Within HSE06, Sr8Pd23HfO32 in I-4m2 is found to have a theoretical bandgap energy of 0.00 eV.
Within r2SCAN, Nb₁₀C₇ in C2/m, No. 12 is found to have a rigidity modulus of 137 GPa and a Young's modulus (Y) of 345 GPa.
Within r2SCAN, LaY₂Ga₄(001) surface in Immm, No. 71 is found to have a surface energy γ of 0.87 J m⁻².
ordered Sr₀.₅Ca₀.₅Zn(010) surface in Pmc2₁, No. 26 was studied in r2SCAN, where its surface energy γ equals 0.61 J m⁻².
Within HSE06 with spin-orbit coupling where it matters, averaged at 300 K, over all directions, PbIn₂S₄ in C2/m, No. 12 is found to have an average hole effective mass (HSE06) of 0.39 m0.
Within r2SCAN, ScZr₂In in I4/mmm, No. 139 is found to have a bulk modulus B0 of 87 GPa.
A V_{O}⁰ center in Sc₃AlO₆ in R-3, No. 148 (O-rich) was studied in r2SCANh, where its energy of formation equals 7.09 eV.
BiGeTe₃ in P-31m, No. 162 was studied in vdW-DF-cx, where its ΔE_vac across an isolated layer equals 0.00 eV.